Computed values

When the Te–S complex (TeSi–SSi) in diamond cubic silicon (charge +1, spin 1/2, about Cs symmetry, nucleus: Si with 1 S at 2.31 Å and 3 Si at 2.33 to 2.35 Å, with the most spin, mean of 2 alike) is calculated with DD-PBE0 on HSE06 geometries (remark: probably depends on the cell's size; sensitive to the k-mesh; the isotropic part lacks core polarization), the A_iso(²⁹Si) is -23.2 MHz and the ²⁹Si dipolar hyperfine coupling T (A∥ = a_iso + 2T) is -8.46 MHz. We ran DD-PBE0 on HSE06 geometries on a Be-on-C substitution (BeC) in 4H-silicon carbide (4H polytype, charge +3, spin 1/2, on the quasi-cubic site of C, about C1 symmetry, nucleus: Si with 3 C at 1.85 to 1.88 Å, with the most spin) (remark: the isotropic part lacks core polarization) and found that its A_iso(²⁹Si) is -141 MHz and its ²⁹Si dipolar hyperfine coupling T (A∥ = a_iso + 2T) is -26.4 MHz.